EAM (force field) predicts that Ag₄Al₅ [P-1, No. 2] has a bulk modulus of 105 GPa.
PET-OMat-S (machine-learned potential) predicts that SrPdZn [Pnma] has a bulk modulus of 51 GPa.
EAM (force field) gives TaAu2Cu [P4/mmm] (remark: doubtful: it relaxed to a cell whose proportions differ from the given one's by over 8%) a bulk modulus of 123 GPa.
SevenNet-0 (machine-learned potential) gives LiCuZnHfS4 [P222] a bulk modulus of 53 GPa.
DFT (PBEsol) gives C₄SiTa₂Zr [P3m1, No. 156] a bulk modulus of 190 GPa.
PET-MAD-S 1.6 (machine-learned potential) predicts that YLuCl2F4 [I4/mmm] has a bulk modulus of 65 GPa.
PET-OMAD-S (machine-learned potential) gives Ag₅ScY₄ [P4/mmm, No. 123] a bulk modulus of 71 GPa.
DFT (PBEsol) predicts that K₃Li₄RbTe₄ [I4mm, No. 107] has a bulk modulus of 21 GPa.
DFT (PBEsol) predicts that SnPbTi2O6 [I4mm] has a bulk modulus of 73 GPa.
MACE-MPA-0 (machine-learned potential) predicts that double perovskite Ba₂INaO₆ has a bulk modulus of 71 GPa.
DFT (r2SCAN) predicts that GeSn₅V₃ [C2, No. 5] has a bulk modulus of 104 GPa.
PET-OMAD-S (machine-learned potential) gives Ca₂IrNb₄Pt₃ [Amm2, No. 38] (remark: doubtful: it relaxed to a cell whose proportions differ from the given one's by over 8%) a bulk modulus of 138 GPa.
r2SCAN+rVV10 gives At₂Pb [Cmc2₁, No. 36] a bulk modulus of 15 GPa.
MACE-MPA-0 (machine-learned potential) predicts that AsLa₂Pd [Cmcm, No. 63] has a bulk modulus of 57 GPa.
DFT (PBEsol) gives Co₂GeV [I4/mmm, No. 139] a bulk modulus of 223 GPa.
MACE-MPA-0 (machine-learned potential) predicts that PdFe4Ni2 [P-1] has a bulk modulus of 153 GPa.
HSEsol gives C₈Nb₂Si₃W₃ [P3m1, No. 156] a bulk modulus of 235 GPa.
rVV10 gives ZnBi2F12 [P-1] a bulk modulus of 25 GPa.
DFT (r2SCAN) gives AsCu₃KPRb₂ [R3m, No. 160] a bulk modulus of 26 GPa.
DFT (PBEsol) gives Ag₄AlLa₅ [P4/mmm, No. 123] a bulk modulus of 57 GPa.
DFT (PBEsol) predicts that KNaNb₂S₆ [Cm, No. 8] has a bulk modulus of 35 GPa.
PET-OMAD-S+D3(BJ) (machine-learned potential) gives YAgS2 [C2] a bulk modulus of 80 GPa.
PET-OMat-S (machine-learned potential) gives Ni₃PtV₆ [Amm2, No. 38] a bulk modulus of 195 GPa.
SevenNet-l3i5 (machine-learned potential) gives B₂BaIrRh [I-4m2, No. 119] a bulk modulus of 91 GPa.
DFT (r2SCAN) predicts that C₃Si₅ [I-42m, No. 121] has a bulk modulus of 173 GPa.
DFT (PBEsol) gives Ag8In3 [C2/m] a bulk modulus of 102 GPa.
MACE-MPA-0 (machine-learned potential) gives O₈ScTa₂Y [P2, No. 3] a bulk modulus of 145 GPa.
EAM (force field) gives Mo₄Ta₂W₃ [P-3m1, No. 164] a bulk modulus of 259 GPa.
SevenNet-0 (machine-learned potential) predicts that In7N2PAs4 [Imm2] has a bulk modulus of 56 GPa.
PET-OMat-S (machine-learned potential) gives SeTeZn₂ [I-42d, No. 122] a bulk modulus of 48 GPa.
PET-OMat-S (machine-learned potential) gives InAl4P5 [I-4] a bulk modulus of 77 GPa.
PET-OMat-S (machine-learned potential) gives AgHg2AlSe4 [I-42m] a bulk modulus of 46 GPa.